DFT results

[HSE] Ca2RhGeSn in C2/m: density of states within about 0.4 eV of the Fermi level = 0.330 states/eV per atom
[WC] Zr3InC in Cmcm: density of states within about 0.4 eV of the Fermi level = 0.691 states/eV per atom
[r²SCAN] Sr2RuCoSi2 in P-4m2, neutral vacancy on the Sr sublattice (VSr), 24-atom host supercell: density of states within about 0.4 eV of the Fermi level = 0.506 states/eV per atom
[vdW-DF] ScTa2Al4 in I4/mmm, substitutional Hf on the Ta site (HfTa), substitution level 1/8: density of states within about 0.4 eV of the Fermi level = 0.519 states/eV per atom
[r²SCAN] Mn4Al3Ga9 in P2/m: density of states within about 0.4 eV of the Fermi level = 0.192 states/eV per atom, spin polarisation near the Fermi level = 17.28 %, largest spin moment on one atom = 1.177 μB
[GGA-PBEsol] LaIr3Ni2 in P6/mmm: density of states within about 0.4 eV of the Fermi level = 0.910 states/eV per atom
[HISS] Ti3VC2N2 in P4/mmm, neutral vacancy on the vanadium sublattice (v_V), 32-atom host supercell: density of states within about 0.4 eV of the Fermi level = 0.259 states/eV per atom
[HSEsol] Sr2Au2Sb in C2/m, neutral Au interstitial (Au_i), 30-atom host supercell: density of states within about 0.4 eV of the Fermi level = 0.317 states/eV per atom
[GGA-PBEsol] YNi4GaAl2 in R-3m, neutral Ga on the Ni site (GaNi) (13-fold site), 32-atom host supercell (remark: doubtful: the average over energy may be far from the value at the Fermi level itself, and can even change the other way): density of states within about 0.4 eV of the Fermi level = 0.500 states/eV per atom
[r²SCAN] LaYRu2Zn in Cm, substitutional Hf on the Y site (HfY), substitution level 1/6: density of states within about 0.4 eV of the Fermi level = 0.709 states/eV per atom
[r2SCAN+rVV10] Sc8C3N in R-3m: density of states within about 0.4 eV of the Fermi level = 0.579 states/eV per atom
[HSE] Ta6Nb in R-3: density of states within about 0.4 eV of the Fermi level = 1.115 states/eV per atom
[TM] Ta2W2S3Se5 in Pm, neutral Se interstitial (Se_i), 24-atom host supercell (remark: doubtful: the cells may differ in a second way, such as a distortion that only some of them made, so their differences needn't come from the stated change): density of states within about 0.4 eV of the Fermi level = 0.322 states/eV per atom
[GGA-PBEsol] Si5CGe4 in P1, substitutional P on the Ge site (PGe) (site 4 of 4), substitution level 1/12 (remark: doubtful: this method may have relaxed the cell to another structure than the given one): density of states within about 0.4 eV of the Fermi level = 0.107 states/eV per atom
[HSE] TiNbNi2Si4 in P4mm: density of states within about 0.4 eV of the Fermi level = 0.436 states/eV per atom
[GGA-PBEsol] TiIrSi in Pnma, substitutional Sc on the Ti site (ScTi), substitution level 1/8: density of states within about 0.4 eV of the Fermi level = 0.616 states/eV per atom
[HSE] Au3In4Sn2 in P-3m1, Zn substituting for Sn, 1 in 8: density of states within about 0.4 eV of the Fermi level = 0.295 states/eV per atom
[LDA] Mg2LaPt2 in I4/mmm: density of states within about 0.4 eV of the Fermi level = 0.473 states/eV per atom
[GGA-PBEsol] BaCuN in P42/mmc: density of states within about 0.4 eV of the Fermi level = 0.313 states/eV per atom
[HSE] Hf5TiC6 in P-3m1, neutral vacancy on the C sublattice (VC) (site 3 of 3), 36-atom host supercell: density of states within about 0.4 eV of the Fermi level = 0.092 states/eV per atom
[r²SCAN] NbRuPt2 in P4/mmm: density of states within about 0.4 eV of the Fermi level = 0.557 states/eV per atom
[GGA-PBEsol] Nb2W2Mo3C7 in P3m1: density of states within about 0.4 eV of the Fermi level = 0.363 states/eV per atom
[r²SCAN] Ti2NbC2N in I4mm, neutral C interstitial (C_i), 30-atom host supercell: density of states within about 0.4 eV of the Fermi level = 0.332 states/eV per atom
[r²SCAN] AuAg2Sn in P4/mmm, substitutional In on the Ag site (InAg), substitution level 1/16: density of states within about 0.4 eV of the Fermi level = 0.297 states/eV per atom